Computed values

## amorphous phase of InGaZnO4 (270 K/ps quench), Ga atom (bonded to 4 O; 3.03 Å from the defect) at an O vacancy holding one H (charge -1; as H on metal; the missing O was bonded to 2 In and 2 Zn; nearest metals Zn at 1.7 Å, Zn at 1.9 Å, In at 2.7 Å, In at 2.7 Å and Ga at 3.2 Å)
DFT-r2SCAN results
remark: such values missed their lab check; a learned potential made the glass; metals trap two of the electrons, and in HSE06 such forms are almost never as stable as charge +1; includes a lasting rearrangement of the glass
C_Q(⁷¹Ga): 14.5 MHz
η (EFG): 0.84

## non-crystalline Ga2O3, Ga atom (bonded to 5 O; 2.28 Å from the defect) at interstitial H (charge -1; as H on metal; nearest metals Ga at 1.6 Å, Ga at 2.3 Å, Ga at 2.6 Å, Ga at 2.7 Å and Ga at 3.1 Å)
DFT-r2SCAN results
remark: such values missed their lab check; a learned potential made the glass; usually not the lowest form at this charge; includes a lasting rearrangement of the glass
C_Q(⁷¹Ga): -15.9 MHz
η (EFG): 0.73